| Formula | Case | Theory | min. nonbonded d(O···Ge), O in adsorbate, Ge in surface [Å] | Largest change in oxygen-hydrogen bond length on adsorption [Å] |
|---|---|---|---|---|
| H2O on the 2×1 reconstructed Ge(100) surface terminated by one H per dimer atom | coverage 0.78 per nm², intact | r2SCAN+rVV10 | 3.30 | 0.003 |